When YbBi2O4Br (P4/mmm) is calculated with r2SCAN and PBEsol+U, the static relative permittivity is 22.3.

When electron transport in Ag₂B₂SeS₃ (C2) is calculated with HSE06 + spin-orbit coupling, the S (300 K, doping 1e+18 cm⁻³) is -364 μV/K, the S (300 K, doping 1e+19 cm⁻³) is -178 μV/K and the S (300 K, doping 1e+20 cm⁻³) is -53 μV/K.